## bare TiN(100), surface Ti atom (bonded to 5 N, and to N of the adsorbate; 0.1 Å below the adsorbate-free surface's top heavy atom) beside intact adsorbed 1,2,4-triazole, coverage 0.86 per nm²
r²SCAN ΔSCF on r²SCAN+rVV10 geometries results
remark: its lab check passed, but had no case like this
core-level Ti 2p3/2 binding-energy shift (relative to the substrate's own line): 0.12 eV
initial-state part of the Ti 2p3/2 shift (relative to the substrate's own line): 0.19 eV
final-state (screening) part of the Ti 2p3/2 shift (relative to the substrate's own line): -0.07 eV

## monoclinic (P21/c) Hf0.5Zr0.5O2 with Sr on 3.12% of the cation sites and compensating vacancies on 1.56% of the O sites, clamped to the polar phase's (001) plane at +1% biaxial strain, in its own lowest orientation, one quasi-random Zr16Hf15SrO63 cell
LDA results
remark: not checked against measurements
mean static permittivity (at fixed strain): 19.1
static permittivity normal to the film (at fixed strain, with its long axis along the film's normal and its twofold axis in the film's plane): 15.8
mean optical permittivity: 5.11
lowest principal static permittivity (at fixed strain): 15.5
middle principal static permittivity (at fixed strain): 20.5
highest principal static permittivity (at fixed strain): 21.1

## amorphous InGaZnO4, Zn atom (bonded to 5 O at 1.94 to 2.40 Å), defect-free, quenched sample 1
HSE06 on r²SCAN geometries results
remark: such values missed their lab check; a learned potential made the glass
quadrupole coupling C_Q of ⁶⁷Zn: -17.5 MHz

## an isolated pair of neutral Sc and Ir atoms, lowest electronic state found, relative to the separate atoms
scalar-relativistic ωB97M-V results
remark: not checked against measurements; lacks spin-orbit coupling, which matters here
interaction energy (1.6 Å apart): 0.895 eV
interaction energy (1.8 Å apart): -3.135 eV

## h-boron nitride, nickel interstitial, with the pure elements as reservoirs
rev-vdW-DF2 with HSE06 band edges results
remark: a lower state may be missing; not checked against measurements
formation energy with Fermi level in mid gap: 2.96 eV
most stable charge with Fermi level in mid gap: 0.00 e

## amorphous In-Zn oxide (In:Zn = 1:5), Zn atom (neighbours O at 1.97, 2.00 and 2.11 Å; nearest metal Zn at 2.48 Å; 1.69 Å from the defect) at an O vacancy (charge +1; the missing O was bonded to 1 In and 3 Zn; nearest metals Zn at 1.7 Å, Zn at 2.3 Å, Zn at 2.4 Å, In at 2.6 Å and Zn at 3.3 Å)
r2SCAN results
remark: a learned potential made the glass; this form is never the stable one in HSE06
net s spin on the atom (in its PAW sphere): 0.055 electrons
net p spin on the atom (in its PAW sphere): 0.040 electrons
net d spin on the atom (in its PAW sphere): 0.021 electrons

## surface dissociation step Al(CH₃)ClF* + * → Al(CH₃)Cl* + F* on Al/Ir-terminated IrAl(110)
rev-vdW-DF2 results
Al-F distance in the transition state (breaking bond): 4.01 Å
magnitude of the transition state's imaginary frequency (rigid slab): 20 cm-1
net Bader charge on the adsorbate in the transition state: -0.22 e
zero-point correction to the forward barrier: -0.04 eV

## amorphous In-Ga-Zn oxide (In:Ga:Zn = 2:1:1), In atom (bonded to 5 O; to 6 O without the defect; 3.25 Å from the defect) at interstitial H (charge -1; as H on metal; nearest metals In at 1.7 Å, In at 2.1 Å, Zn at 2.5 Å, In at 3.2 Å and In at 3.4 Å)
LAK on r²SCAN geometries results
remark: such values missed their lab check, which had only other elements; a learned potential made the glass; usually not the lowest form at this charge; includes a lasting rearrangement of the glass
quadrupole coupling C_Q of ¹¹⁵In: -111 MHz

## In-site-doped In₂O₃ (Ia-3) with [Sn]/([Sn] + [In]) = 3.12% (9.5×10²⁰ cm⁻³), periodic array of neutral dopants, site beside 6 O, at the undoped r2SCAN lattice, site symmetry -3, no spin-orbit coupling
HSE06 on r²SCAN geometries results
remark: not checked against measurements; another form is close in energy, and other methods may prefer it
number of free electrons per dopant: 1

## GaN(0001) 2×2 (N adatoms, H-covered), reaction In(CH3)3(g) + H* → In(CH3)2* + CH4(g) (exchange with a surface group; the molecule's C atom bonds to the surface group's H atom, and the rest of the molecule stays on the surface) at a surface N adatom, 1.05 nm² cell
rev-vdW-DF2//r²SCAN+rVV10 results
remark: not checked against measurements
activation barrier (from the adsorbed state): 1.31 eV
transition-state energy (relative to the separated reactants): 0.55 eV
reverse barrier (from the adsorbed products): 1.55 eV
overall barrier (largest rise from any state to a later one, desorption included): 1.31 eV

## the reaction SiBr2I2* → SiBr2I* + I* on Si-terminated tetragonal MoSi2(112)
RPBE//rev-vdW-DF2 results
energy of the transition state relative to the gas-phase reactant: -0.36 eV

## amorphous In-Ga-Zn oxide (In:Ga:Zn = 1:2:1), O atom (bonded to 1 In and 2 Zn; 2.71 Å from the defect) at an O vacancy holding two H (charge +2; as one H on metal and a hydroxyl; the missing O was bonded to 1 Ga and 3 Zn; nearest metals Zn at 1.8 Å, Zn at 1.9 Å, Zn at 2.1 Å, Ga at 2.4 Å and In at 3.4 Å)
r2SCAN results
remark: not checked against measurements; a learned potential made the glass; without the cell's charged background, about 0.2 eV higher per unit of positive charge; with the core hole its sign may differ
initial-state O 1s binding-energy shift (relative to its element's mean in the defect-free film): -0.53 eV
initial-state O 1s binding-energy shift (relative to the same atom without the defect): 0.20 eV

## H on the O site of o-Hf₀.₅Zr₀.₅O₂ sandwiched between TiN(111) electrodes having 5.6 more O per nm², 1.2 Å from the electrode's outer plane at interface 2, at a site bonded to 3 Ti + 1 Zr, 6.3×10¹³ per cm²
PBEsol results
remark: one site in one model; another form of the defect shifts it differently; the oxide holds a little charge at the Fermi level; only its sign was checked against measurements
shift of the electron barrier (positive if the effective work function rises): -0.02 eV

## bare Mo(110), reaction Mo(C6H6)2 → C12H11Mo* + H* (by C-H scission) at a full inhibitor layer of acetylacetone (enol) (bound by Hacac → C5H7O2* + ½ H2; 3.3 per nm²), less one molecule per cell,, 1.54 nm² cell
r²SCAN+rVV10 results
remark: not checked against measurements; a spectator ligand has slipped on or left its metal; a structure isn't fully relaxed; from a constrained structure, not a true saddle
transition-state energy (relative to the separated reactants): 1.59 eV
activation barrier (from the adsorbed state): 2.40 eV
shift of the transition-state energy by the inhibitor (inhibited less uninhibited surface, each at its best site): 4.94 eV

## wurtzite-type GaN with boron substituted on 16.7% of the cation sites, (0001) film at 0% biaxial strain, one quasi-random Ga40B8N48 cell, uniform polarization reversal through the layered hexagonal structure
r2SCAN results
remark: the same calculation in r2SCAN+rVV10 missed its lab check; real films switch at far lower fields
intrinsic coercive field from the path's steepest slope (forward): 37.0 MV/cm
intrinsic coercive field from the path's steepest slope (backward): 35.5 MV/cm

## Ge_i in amorphous Al₂O₃, charge +2, mean over cells
r2SCAN results
remark: a learned potential made the glass
Bader charge of Ge (at the start of migration): 1.31 e
net spin moment (at the start of migration): 0 μB
distance from Ge to its nearest atom (at the start of migration): 1.86 Å
strain energy of the glass (at the start of migration): 4.46 eV

## gas-phase dissociation In(vinyl)2⁺ → In(vinyl) + C2H3⁺
ωB97M-V//ωB97X-D3(BJ) results
remark: not checked against measurements
dissociation energy at 0 K: 3.93 eV

## gas-phase reaction MoCl4(OiPr) → MoCl3(OiPr) + Cl
a collision-limit estimate on PBE0-D3(BJ) results
remark: not checked against measurements
log10 of an upper bound on the high-pressure rate constant in s⁻¹ (200 °C): -9.0
log10 of an upper bound on the high-pressure rate constant in s⁻¹ (300 °C): -4.5
log10 of an upper bound on the high-pressure rate constant in s⁻¹ (400 °C): -1.3

## 4H-silicon carbide, silicon-site zinc, 4H polytype, hexagonal (h) Si site, neutral, 2 unpaired electrons, 1e20 defects/cm³
PBEsol (partly with r²SCAN force constants) + T-matrix and Boltzmann transport results
remark: the same calculation in r2SCAN missed its lab check; leaves out scattering by the defect's spin or reorientation; rough, as its electronic state depends on the k-points; sensitive to a small gap between the defect's levels
lattice thermal conductivity at 300 K (perpendicular to c): 170 W/(m K)
lattice thermal conductivity at 300 K (along c): 157 W/(m K)

## gaseous bis(1-dimethylamino-2-propoxo)nickel (Ni(dmap)2), C atom (bonded to 2 H, N and C; one of 2 alike), isolated molecule
PBEsol ΔSCF on r²SCAN+rVV10 geometries results
remark: its lab check passed, but lacked some of these elements
core-level C 1s binding energy (from the vacuum level, calibrated to one measured line): 290.87 eV
core-level C 1s binding-energy shift (relative to C bonded to 4 H in gaseous CH4): 0.03 eV

## amorphous phase of In-Ga-Zn-O with 2:1:2 cation stoichiometry, H on metal at interstitial H (charge -1)
HSE06 on r²SCAN geometries results
remark: such values missed their lab check, which had only other elements; a learned potential made the glass; some sites aren't minima in HSE06; some sites include a lasting rearrangement of the glass; most sites probably have a lower form
size of the quadrupole coupling C_Q of ²H (mean over 16 sites): 0.058 MHz
size of the quadrupole coupling C_Q of ²H (lowest of 16 sites): 0.037 MHz
size of the quadrupole coupling C_Q of ²H (highest of 16 sites): 0.079 MHz
scatter (1σ) of the size of the quadrupole coupling C_Q of ²H (over 16 sites): 0.015 MHz
size of the quadrupole coupling C_Q of ²H (mean over the 3 sites where it's bonded to 2 In): 0.050 MHz
size of the quadrupole coupling C_Q of ²H (mean over the 5 sites where it's bonded to 1 In and 1 Zn): 0.055 MHz

## pentatitanium trisilicide (Ti₅Si₃) (space group P6₃/mcm), chlorine interstitial
RPBE + defect scattering theory results
remark: not checked against measurements; only the initial slope, as a whole at.% may add far less
residual resistivity in the dilute limit (averaged over directions): 26.3 μΩ cm per at.%

## elementary step AlH(CH₃)₂Cl* + TiCl₃* → Ti(CH₃)Cl₃* + AlH(CH₃)Cl* on the Al-terminated (110) surface of γ-TiAl
rev-vdW-DF2 results
remark: this method missed its lab check; a bond is so stretched that an adsorbate may be little more than its pieces
activation barrier from the separately adsorbed reactants: 0.60 eV

## β-Si3N4(0001) with 6.0 NH2 and 6.0 NH per nm², band of the symmetric N-H stretch of hydrogen-bonded NH2 bonded to Si (one mode per cell) at the reacting site before the step N-MoF5* + NH3 → N-MoF4(NH2)* + HF (earlier: MoF6 binds at N-H and loses F as HF; one surface proton had also moved), 1.5 nm² cell
r²SCAN+rVV10 results
remark: such values missed their lab check in r2SCAN+rVV10
harmonic wavenumber: 3486 cm-1
harmonic wavenumber with D in place of H: 2521 cm-1